Computed values

At the PET-OMat-S (machine-learned potential) level, LaCu4In [F-43m, No. 216] ((001) biaxial strain, ε = -1%) shows an energy relative to the unstrained cell of 1.145 meV/atom and a mean in-plane stress, positive in tension of -1.083 GPa.
According to PBEsol, Sn2Pb3Se2Te3 [R3m, No. 160] (uniaxial strain ∥ [1-100]: -1.6%) has an energy relative to the unstrained cell of 1.313 meV/atom and a uniaxial stress, positive in tension of -0.853 GPa.
At the r²SCAN+D3(BJ) level, CdHg5S2Se4 [P1, No. 1] ((001) biaxial strain, ε = +0.5%) shows an energy relative to the unstrained cell of 0.303 meV/atom and a mean in-plane stress, positive in tension of 0.340 GPa.
According to r2SCAN, SrSeO4 [I41/a, No. 88] ((001) biaxial strain, ε = -1.5%) has an energy relative to the unstrained cell of 3.064 meV/atom and a mean in-plane stress, positive in tension of -2.408 GPa.
At the PBEsol level, MgCdTe2 [P-4m2, No. 115] ((001) biaxial strain, ε = -1.2%) shows an energy relative to the unstrained cell of 1.203 meV/atom and a mean in-plane stress, positive in tension of -0.466 GPa.
According to r2SCAN, ScNiAs [F-43m, No. 216] ((001) biaxial strain, ε = -0.5%) has an energy relative to the unstrained cell of 0.705 meV/atom and a mean in-plane stress, positive in tension of -1.230 GPa.
At the PET-OMat-S (machine-learned potential) level, alpha-Sr2VO4 ((001) biaxial strain, ε = +3%) shows an energy relative to the unstrained cell of 13.98 meV/atom and a mean in-plane stress, positive in tension of 5.120 GPa.
At the r2SCAN level, Zn4SSe2Te [Pmm2, No. 25] (+1.2% [100]/[010] shear strain) shows an energy relative to the unstrained cell of 0.200 meV/atom and a shear stress of 0.229 GPa.